DFT results

PBEsol on r2SCAN geometries run on HfN in Fm-3m, no. 225, Cd diffusing by the vacancy mechanism, Hf-site substitutional–vacancy pair, vacancy also on the Hf site (remark: not checked against measurements; activation energies built on it missed their lab check) finished: migration energy for three-dimensional diffusion = 4.38 eV, E_saddle,max (solute hops) − E_min (solute–vacancy pair) = 1.18 eV
PBEsol on r2SCAN+rVV10 geometries run on a shorted capacitor of polar (Pca21) ZrO2 (001) between W(110) electrodes, 8 cation planes thick, bcc W strained to fit the film, abrupt single-domain model, polarization counted from cubic fluorite, with 1/2 O removed for each outermost cation at its top interface, polarized toward the top interface (remark: the same calculation in HSE06 missed its lab check) finished: Φ_n (P pointing away from the interface) = 1.28 eV, electron injection barrier at the electrode to which the polarization points = 1.11 eV, hole SBH at the interface on the tail side of the polarization vector = 2.58 eV, p-type SBH (polarization into the interface) = 2.74 eV
r2SCAN run on amorphous In-Zn oxide (In:Zn = 2:1), O atom (bonded to 2 In and 1 Zn; to 2 In and 2 Zn without the defect; 3.00 Å from the defect) at interstitial H (charge -1; as H on metal; nearest metals Zn at 1.7 Å, In at 1.9 Å, Zn at 2.8 Å, Zn at 3.0 Å and Zn at 3.4 Å) (remark: not checked against measurements; a learned potential made the glass; usually not the lowest form at this charge; includes a lasting rearrangement of the glass; without the cell's charged background, about 0.2 eV higher per unit of positive charge; with the core hole its sign may differ) finished: initial-state contribution to the O 1s binding energy shift from the average over O atoms in the defect-free film = -0.28 eV, ΔE_B(O 1s, initial state) with respect to the same site in the defect-free cell = -0.42 eV
HISS run on near-interface H interstitial in the o-HfO2(100)/a-SiO2 stack, 6.1 Å on the HfO2 (orthorhombic) side of interface 2, bonded to 1 oxygen at charge +1 but to 2 hafnium at charge -1 (remark: one site in one model; its depth differs with its charge; the same calculation in HSE06 missed its lab check) finished: thermodynamic transition level (+1/-1) with respect to the valence band maximum of orthorhombic HfO2 = 4.66 eV
PBEsol run on ZrO2 (Pca2₁), (011)-oriented film at -1% biaxial strain, lowest unconstrained polarization-switching path found for 32 formula units (remark: not checked against measurements) finished: polarization reversal barrier = 29.6 meV per formula unit
PBEsol on rescaled r2SCAN geometries run on an extra Cl atom in amorphous Ta50C25N25, mean over cells, without zero-point energy (remark: not checked against measurements; a site's energy may be too low, if the glass itself settled; a most stable site has a host atom moved to another place, and a lower one may have been missed; the glass itself settled at a site, which makes this unsure; for H in metallic glasses such barriers are mostly above the measured ones; a learned potential made the glass) finished: diffusion barrier = 4.48 eV
r2SCAN with semicore states run on amorphous In-Ga-Zn-O (In:Ga:Zn = 1:3:6), In atom (bonded to 5 O at 2.00 to 2.31 Å), pristine structure from quench run 8 (remark: such values missed their lab check, which had only other elements; a learned potential made the glass) finished: ¹¹⁵In NQCC (C_Q) = -413 MHz
PBEsol + non-self-consistent spin-orbit coupling on rescaled r2SCAN geometries run on PtAl2 in Fm-3m, no. 225, freestanding NW (wire axis ∥ [110], D = 1.14 nm), 25-atom Al16Pt9 repeat unit, axial transport at 300 K (remark: not checked against measurements) finished: conductance in the ballistic limit = 5.04 G₀, ballistic conductance per unit area = 0.381 ×10¹⁵ S/m², ballistic conductance per unit area relative to bulk = 0.445, conductivity relative to bulk at the same constant relaxation time = 0.244
TASK on r2SCAN geometries run on R3m phase of InGaZnO4 with bromine impurities occupying 1.56% of the oxygen lattice sites (7.7×10²⁰ per cm³), Ga and Zn on distinct layers, neutral supercell dopants, site coordinated by 1 Ga + 3 Zn, host r2SCAN lattice constants, SOC neglected (remark: not checked against measurements) finished: root-mean-square matrix element for electron scattering by dopants, multiplied by the cell volume, at wavevector transfer 0.60 Å⁻¹ and 1.09 eV from the band edge = 7 eV Å³
HISS + one-dimensional multiphonon theory with HSE06 coupling run on Si, Au_{Si}–O_{i} pair, total magnetic moment 0 μB for q = +1 and 1 μB for q = 0 (remark: from an extrapolated curve; such values missed their lab check badly, and real capture can be far faster) finished: hole capture cross section by direct multiphonon emission at 300 K for the defect in charge state 0 = 4.1e-16 cm²
RPBE-D3//r2SCAN+rVV10 run on ClF3 on rutile SnO2(110) with a fluorinated surface of 4.7 terminal and 4.7 bridging F per nm², coverage 0.78 × 10¹⁴ cm⁻², molecular state (remark: not checked against measurements; depends on the slab's thickness) finished: adsorption energy (negative if bound) = 0.01 eV
rev-vdW-DF2//r2SCAN+rVV10 run on HfF4(100) facet, ligand transfer F* + HBr → Br* + HF, which hands Br to a top Hf atom (originally bonded to 6 F), 1.52 nm² surface cell (remark: r2SCAN+rVV10 missed its lab check on barriers; a lower path may exist; a more strongly bound state lies off this path) finished: effective activation energy E_a,eff (largest uphill climb from any state to a later one, desorption included) = 0.77 eV
r2SCAN run on amorphous In-Ga oxide (In:Ga = 1:2), Ga atom (bonded to 5 O; 2.31 Å from the defect) at interstitial H (charge -1; as a hydroxyl; nearest metals Ga at 2.3 Å, Ga at 2.5 Å, Ga at 2.5 Å, Ga at 2.6 Å and In at 3.0 Å) (remark: such values missed their lab check; a learned potential made the glass; metals trap two of the electrons, and in HSE06 such forms are almost never as stable as charge +1; includes a lasting rearrangement of the glass) finished: C_Q(⁷¹Ga) = 16.1 MHz, η (EFG) = 0.83
DD-r2SCAN run on m-HfO2, Si_{Hf}–W_{Hf} pair, μ_tot(q = -1) = 1 μB, μ_tot(q = -2) = 2 μB, q = -1 in a metastable atomic configuration (remark: may be a broken-symmetry spin state; a lower electronic state was found; such barriers missed their lab check, and real ones can be far lower) finished: E_b,n (classical, CC diagram, q = -1 before capture) = 0.00 eV, Marcus activation energy for electron capture by the defect in charge state -1 = 0.00 eV
HSE06 ΔSCF run on a-HfO2-coated a-Al2O3, O atom (bonded to 4 Hf at 2.02 to 2.19 Å; 1.9 Å from the defect's centre; 1.6 Å into the amorphous HfO2 from the interface) at an O vacancy (charge +2; 0.5 Å into the amorphous HfO2 from the interface) in a stack (remark: atoms' shifts narrowly missed their lab check; one small model of the interface; includes a wider rearrangement of the stack; atoms move off their sites) finished: O 1s chemical shift from the average binding energy in the bulk-like region of the amorphous HfO2 in the absence of the defect = 1.23 eV
rev-vdW-DF2 with HSE06 band edges run on rhombohedral Sb2Te3 in R-3m, Re on Sb's site, with the pure elements as reservoirs (remark: an unsure finite-size correction; not checked against measurements) finished: formation energy (E_F = E_g/2) = 2.07 eV, equilibrium charge state for a mid-gap Fermi level = 0.00 e